AgBS₂ [I4̄2d], (110) slab by r2SCAN meta-GGA -> ionization energy 5.88 eV
MgBe2O3 [Imm2], (100) surface by r2SCAN meta-GGA -> ionization energy 6.17 eV
Pb3Lu2O6 [R-3c], (11-20) surface by r2SCAN meta-GGA -> ionization energy 4.39 eV
cadmium telluride (CdTe) [Pa3̄], (100) slab by r2SCAN+rVV10 -> ionization energy 5.41 eV [experiment: CdTe (phase not stated): ionisation energy 5.78 eV (photothreshold)]
Mg₄N₆O₆Si₆Te [P4̄3m], (110) slab by r2SCAN meta-GGA -> ionization energy 4.83 eV
AsBeGaTe [P3m1], (112̄0) slab by r2SCAN+rVV10 -> ionization energy 5.34 eV
LaDyTi2O5S2 [Cmmm], (010) surface by r2SCAN meta-GGA (remark: 4f levels left out) -> ionization energy 6.61 eV
Ga4SiS4 [I-4], (110) surface by r2SCAN meta-GGA -> ionization energy 6.19 eV